DFT results

Formula & Space group & Case & Theory & Remark & Computed band gap [eV] & measured \\
\hline
CaZrP2 & - & (11-20) film, about 9 Å thick (on the ordered crystal's own axes), with Ba for the outermost Ca & HSE12s+SOC & doubtful: so small a gap may close between the k-points & 0.1 & - \\
tantalum silicide Ta$_{2}$Si & #140 & (1 0 0) surface, film thickness 6.1 Å & HSE06 & - & 0.0 & bulk Ta2Si (I4/mcm): band gap = 0 eV (metallic, no gap) \\
BaPt4Si4 & I4/m & (001) surface, 4.6 Å film & optB88-vdW & - & 0.0 & - \\
Li2ZnSi & F-43m & (110) surface, 4.2 Å film & r²SCAN & - & 0.0 & - \\
SrMgAgAl2 & Imm2 & (010) surface, 9.0 Å film & PBEsol & - & 0.0 & - \\
cobalt gallium selenide Co$_{4}$GaSe$_{8}$ & #216 & (0 0 1) surface, film thickness 5.0 Å & PBEsol & - & 0.0 & - \\
SnTiCd$_{2}$Cu$_{4}$Se$_{4}$Te$_{4}$ & #38 & - & HSE06 & - & 1.0 & - \\
Sc4GeO8 & C2/m & (100) surface, 10.1 Å film & HSE06 & - & 5.7 & - \\
PbCN$_{2}$ & #62 & 2D sheet, 1L nanosheet & HSE06 & - & 3.0 & - \\
iron cobalt antimonide FeCoSb$_{4}$ & #10 & (1 1 0) surface, film thickness 5.6 Å & PBEsol & - & 0.0 & - \\
strontium palladium gallium silicide SrPd$_{2}$GaSi & #129 & (1 0 0) surface, film thickness 8.6 Å & HSE06 & - & 0.0 & - \\
Ag-Al compound Ag$_{4}$Al$_{5}$ & #2 & - & HSE06 & - & 0.0 & - \\
Pb2HfRuO6 & I4/m & (100) surface, 5.6 Å film & HSEsol & doubtful: the run may have ended in a false, metastable or unconverged electronic or spin state & 1.8 & - \\
Mg-Rh-Ni compound MgRh$_{2}$Ni & #119 & (1 0 0) surface, film thickness 3.7 Å & PBEsol & - & 0.0 & - \\
ScTaCo2Bi2 & Pmn21 & - & HISS+SOC & - & 1.0 & - \\
K2CdPbO4 & P2/m & - & PBEsol & - & 0.8 & - \\
InAl2NP2 & I-4m2 & (100) surface, 5.6 Å film & r²SCAN & - & 0.3 & - \\
Au-Ag-In compound Au$_{3}$Ag$_{4}$In$_{2}$ & #12 & (1 0 0) surface, film thickness 8.8 Å & r2SCAN+SOC & - & 0.0 & - \\
Pt-Au compound PtAu$_{5}$ & #65 & - & PBEsol & - & 0.0 & - \\
Au-Ag-Sn compound Au$_{3}$Ag$_{2}$Sn$_{3}$ & #193 & - & HSE06 & - & 0.0 & - \\
magnesium lead tin selenide MgPbSnSe$_{3}$ & #156 & - & HSE06 & - & 0.5 & - \\
lead selenide Pb$_{2}$Se$_{3}$ & #12 & - & LDA & - & 0.0 & - \\
TiPt & - & (110) film, about 8 Å thick & HISS & - & 0.0 & - \\
Ba2MgS2I2 & I4/mmm & - & HSE06 & - & 3.3 & - \\